DFT results

Task: estimate the detailed balance with unit sticking on rev-vdW-DF2 result for the CH2F2 adsorbate on Ir(211) (remark: this method missed its lab check on binding energies).
Answer: log10 of the desorption rate constant in s⁻¹ at 200 °C 12.5, log10 of the desorption rate constant in s⁻¹ at 300 °C 12.8 and log10 of the desorption rate constant in s⁻¹ at 400 °C 13.0

Task: estimate the detailed balance with unit sticking on rev-vdW-DF2 result for Ir(CH2CHCH2)3/IrAl(110) with mixed Al/Ir termination (remark: this method missed its lab check on binding energies).
Answer: log10 of the desorption rate constant in s⁻¹ at 200 °C 10.8, log10 of the desorption rate constant in s⁻¹ at 300 °C 12.1 and log10 of the desorption rate constant in s⁻¹ at 400 °C 12.9

Task: estimate the detailed balance with unit sticking on r2SCAN+rVV10//rev-vdW-DF2 result for SiCl2 on the Si-terminated IrSi(011) surface (axes b < a < c) (remark: the same calculation in rev-vdW-DF2 missed its lab check on binding energies; some starts fell apart, so it may be short-lived).
Answer: log10 of the desorption rate constant in s⁻¹ at 200 °C -19.7, log10 of the desorption rate constant in s⁻¹ at 300 °C -13.4 and log10 of the desorption rate constant in s⁻¹ at 400 °C -8.9

Q: What does detailed balance with unit sticking on rev-vdW-DF2 give for SiF3CH3 on the Mo/Si-terminated (110) surface of tetragonal MoSi2 (remark: this method missed its lab check on binding energies)?
A: The log10 of the desorption rate constant in s⁻¹ at 200 °C is 12.0, the log10 of the desorption rate constant in s⁻¹ at 300 °C is 12.6 and the log10 of the desorption rate constant in s⁻¹ at 400 °C is 12.9.

Q: What does detailed balance with unit sticking on r2SCAN+rVV10//rev-vdW-DF2 give for H2 adsorbed on Ni-terminated δ-Ni2Si(100) (axes b < a < c) (remark: the same calculation in rev-vdW-DF2 missed its lab check on binding energies)?
A: The log10 of the desorption rate constant in s⁻¹ at 200 °C is 7.4, the log10 of the desorption rate constant in s⁻¹ at 300 °C is 8.6 and the log10 of the desorption rate constant in s⁻¹ at 400 °C is 9.5.

Task: estimate the detailed balance with unit sticking on r2SCAN+rVV10//rev-vdW-DF2 result for SiCl3CH2CHCH2/NiSi(111) with mixed Ni/Si termination (remark: the same calculation in rev-vdW-DF2 missed its lab check on binding energies).
Answer: log10 of the desorption rate constant in s⁻¹ at 200 °C -1.8, log10 of the desorption rate constant in s⁻¹ at 300 °C 1.8 and log10 of the desorption rate constant in s⁻¹ at 400 °C 4.4

Task: estimate the detailed balance with unit sticking on rev-vdW-DF2 result for the HCOOH adsorbate on Rh(211) (remark: this method missed its lab check on binding energies).
Answer: log10 of the desorption rate constant in s⁻¹ at 200 °C 6.0, log10 of the desorption rate constant in s⁻¹ at 300 °C 7.8 and log10 of the desorption rate constant in s⁻¹ at 400 °C 8.9

Task: estimate the detailed balance with unit sticking on rev-vdW-DF2 result for Ru(cod)(CO)3 adsorbed on Ru(0001) (cod: 1,5-cyclooctadiene) (remark: this method missed its lab check on binding energies; a ligand is bound by another atom than usual).
Answer: log10 of the desorption rate constant in s⁻¹ at 200 °C -23.3, log10 of the desorption rate constant in s⁻¹ at 300 °C -15.6 and log10 of the desorption rate constant in s⁻¹ at 400 °C -10.3

Q: What does detailed balance with unit sticking on optB88-vdW//rev-vdW-DF2 give for Mo((CH3)3CN)2(N(CH3)2)2 adsorbed on Mo(110) (remark: the same calculation in rev-vdW-DF2 missed its lab check on binding energies)?
A: The log10 of the desorption rate constant in s⁻¹ at 200 °C is -26.6, the log10 of the desorption rate constant in s⁻¹ at 300 °C is -17.8 and the log10 of the desorption rate constant in s⁻¹ at 400 °C is -11.7.

Q: What does detailed balance with unit sticking on rev-vdW-DF2 give for adsorbed CH3OH on the Ru/Si-terminated (110) surface of CsCl-type RuSi (remark: this method missed its lab check on binding energies)?
A: The log10 of the desorption rate constant in s⁻¹ at 200 °C is 10.5, the log10 of the desorption rate constant in s⁻¹ at 300 °C is 11.4 and the log10 of the desorption rate constant in s⁻¹ at 400 °C is 12.0.

Task: estimate the detailed balance with unit sticking on rev-vdW-DF2 result for O2 adsorbate on Mo5Si3(110), Si-terminated (remark: this method missed its lab check on binding energies; some starts fell apart, so it may be short-lived).
Answer: log10 of the desorption rate constant in s⁻¹ at 200 °C -12.6, log10 of the desorption rate constant in s⁻¹ at 300 °C -7.6 and log10 of the desorption rate constant in s⁻¹ at 400 °C -4.1

Q: What does detailed balance with unit sticking on r2SCAN+rVV10//rev-vdW-DF2 give for SiH3OC(CH3)(CHC(CH3)(O)) adsorbed on Ni(111) (remark: the same calculation in rev-vdW-DF2 missed its lab check on binding energies; a lower, chelated state may have been missed; some starts fell apart, so it may be short-lived)?
A: The log10 of the desorption rate constant in s⁻¹ at 200 °C is 7.4, the log10 of the desorption rate constant in s⁻¹ at 300 °C is 9.0 and the log10 of the desorption rate constant in s⁻¹ at 400 °C is 10.2.

Task: estimate the detailed balance with unit sticking on rev-vdW-DF2 result for HCN adsorbate on Mo3Si(110), Si-terminated (remark: this method missed its lab check on binding energies).
Answer: log10 of the desorption rate constant in s⁻¹ at 200 °C 1.4, log10 of the desorption rate constant in s⁻¹ at 300 °C 4.2 and log10 of the desorption rate constant in s⁻¹ at 400 °C 6.1

Q: What does detailed balance with unit sticking on rev-vdW-DF2 give for PH3/RhSi(011) (MnP-type, Si-terminated, axes b < a < c) (remark: this method missed its lab check on binding energies)?
A: The log10 of the desorption rate constant in s⁻¹ at 200 °C is 5.2, the log10 of the desorption rate constant in s⁻¹ at 300 °C is 7.0 and the log10 of the desorption rate constant in s⁻¹ at 400 °C is 8.3.

Task: estimate the detailed balance with unit sticking on optB88-vdW//rev-vdW-DF2 result for the W(CH3)6 adsorbate on W(110) (remark: the same calculation in rev-vdW-DF2 missed its lab check on binding energies).
Answer: log10 of the desorption rate constant in s⁻¹ at 200 °C 7.1, log10 of the desorption rate constant in s⁻¹ at 300 °C 8.7 and log10 of the desorption rate constant in s⁻¹ at 400 °C 9.7

Task: estimate the detailed balance with unit sticking on rev-vdW-DF2 result for surface-bound CH2CHCHCH2 on silicon-terminated C54-TiSi2(111) (remark: this method missed its lab check on binding energies).
Answer: log10 of the desorption rate constant in s⁻¹ at 200 °C 5.5, log10 of the desorption rate constant in s⁻¹ at 300 °C 7.7 and log10 of the desorption rate constant in s⁻¹ at 400 °C 9.2